Calculated properties

r2SCAN gives ordered Hf₀.₅Zr₀.₅TiTe₃ [Pm, #6] an E_f of -0.92 eV atom⁻¹. vdW-DF3-opt1 predicts that Ge₃SSe₅ [P31m, #157] has an E_f of -0.18 eV atom⁻¹. r2SCAN+D3(BJ)-ATM gives titanium aluminide [Pmma, #51] an E_f of -0.34 eV atom⁻¹. Measurements on TiAl (P4/mmm) find a formation enthalpy of -74.5 kJ/mol. r2SCAN predicts that RbBeI₃ [C2/m, #12] has an E_f of -1.25 eV atom⁻¹. HSE06 gives RhCoZnSn [F4̄3m, #216] (remark: doubtful) an E_f of -0.42 eV atom⁻¹. PET-MAD-S 1.6 (machine-learned potential) gives AgInSn [F4̄3m, #216] an E_f of 0.03 eV atom⁻¹. r2SCAN gives BaPb₄TeS₄ [Imm2, #44] an E_f of -0.96 eV atom⁻¹. PBEsol gives NiBiSe [P2₁3, #198] an E_f of -0.28 eV atom⁻¹. r2SCAN+D3(BJ) predicts that a freestanding sheet of HfTa₂SnSe₈ [P2/m, #10] (1-layer-thick film) has an E_f of -0.85 eV atom⁻¹. N12 gives ordered Mg₀.₅Cd₁.₅Pt₃Si [R3m, #160] (remark: doubtful: it includes the strain energy of another functional's geometry) an E_f of -0.59 eV atom⁻¹. r2SCAN predicts that ordered Ta₁.₅Nb₀.₅NiSi₂ [Cm, #8] has an E_f of -0.71 eV atom⁻¹. r2SCAN+SOC gives ScIn2Al2N5 [Cm] an E_f of -0.99 eV atom⁻¹. PET-MAD-S 1.6+D3(BJ) (machine-learned potential) predicts that YSc4N5 [I4/m] has an E_f of -2.22 eV atom⁻¹. PBEsol gives Zr3PtNi2Zn3 [P-62m] an E_f of -0.56 eV atom⁻¹. r2SCAN+rVV10 gives La3TiAlS7 [P63] (remark: doubtful: it includes the strain energy of another functional's geometry) an E_f of -2.22 eV atom⁻¹. r2SCAN gives Sr₃Al₂Ge₄ [C2/m, #12] an E_f of -0.59 eV atom⁻¹.